* ZrO2 (space group P42/nmc), Pt on Zr's site: r²SCAN with HSE06 band edges (remark: spin-orbit coupling matters here, and is left out; less sure for a partly filled d or f shell; an unsure finite-size correction; the carriers may be the host's own; a charge may not be stable; the host's gap may be too narrow) transition level above valence band (+6/+5) 0.62 eV, transition level below conduction band (+6/+5) 5.08 eV
* cubic yttrium sesquioxide, Cl_O: HSE06 (remark: a lower state may be missing; the host's gap may be too narrow; this method missed its lab check) transition level above valence band (+1/0) 4.87 eV, transition level below conduction band (+1/0) 0.78 eV
* zinc-blende GaAs (space group F-43m), interstitial H, in its lowest form at each charge: HSE06 transition level above valence band (+1/-1) 0.93 eV, pressure coefficient of the transition level's height above the valence band (+1/-1) -31 meV/GPa, pressure coefficient of the transition level's depth below the conduction band (+1/-1) 149 meV/GPa
* HfZrO4 (space group P21), W on Zr's site, an ordered alloy: DD-RSH-CAM (remark: spin-orbit coupling matters here, and is left out; less sure for a partly filled d or f shell) transition level above valence band (-1/-3) 5.91 eV, transition level below conduction band (-1/-3) 0.83 eV
* ferroelectric lithium metaniobate (space group R3c, No. 161), Cu_Li: DD-RSH-CAM (remark: less sure for a partly filled d or f shell; the carriers may be the host's own; a charge may not be stable; this method missed its lab check) transition level above valence band (+4/+3) 0.90 eV, transition level below conduction band (+4/+3) 5.39 eV, transition level above valence band (+3/+2) 1.30 eV, transition level below conduction band (+3/+2) 4.99 eV
* B-Ta2O5 (space group C2/c), P on O's site, on the 8f site with 2 Ta neighbours at a mean 1.92 Å: HSE06 (remark: an unsure finite-size correction; the host's gap is unsure; not checked against measurements) transition level above valence band (+7/+5) 2.68 eV, transition level below conduction band (+7/+5) 2.08 eV
* interstitial Cu atom in porous organosilicate glass (SiCOH) with two methyls per three Si atoms, mean over cells' lowest sites: PBEsol on r²SCAN geometries (remark: not checked against measurements; the glass is a bond-switching model; inside a band) transition level above valence band (+2/+1) -0.59 eV
* α-quartz silicon(IV) oxide, Hg_Si, net spin 1 μB at charge -1 and 0 μB at charge -2, in a metastable form at charge -1: HISS (remark: this method missed its lab check) transition level above valence band (-1/-2) 4.18 eV, transition level below conduction band (-1/-2) 4.79 eV
* zinc-blende GeSi (space group F-43m, No. 216), Na_i: r²SCAN with HSE06 band edges + a hydrogenic model with r²SCAN's band mass (remark: a lower state may be missing) transition level above valence band (+1/0) 1.07 eV, transition level below conduction band (+1/0) 0.02 eV
* 2H-MoS2 (space group P63/mmc), As on Mo's site: r²SCAN+rVV10 with HSE06 band edges (remark: a charge may not be stable; this method missed its lab check) transition level above valence band (-1/-2) 1.39 eV, transition level below conduction band (-1/-2) 0.09 eV
* sinoite (disilicon dinitride oxide), H_N: HSE06 (remark: the host's gap may be too narrow) transition level above valence band (+2/0) 2.00 eV, transition level below conduction band (+2/0) 4.60 eV, transition level above valence band (0/-2) 4.94 eV, transition level below conduction band (0/-2) 1.65 eV
* 3C-carborundum (space group F-43m, No. 216), Y_C: r²SCAN with HSE06 band edges (remark: an unsure finite-size correction; less sure for a partly filled d or f shell; this method missed its lab check) transition level above valence band (+4/+3) 0.36 eV, transition level below conduction band (+4/+3) 1.86 eV, transition level above valence band (+3/+2) 1.10 eV, transition level below conduction band (+3/+2) 1.13 eV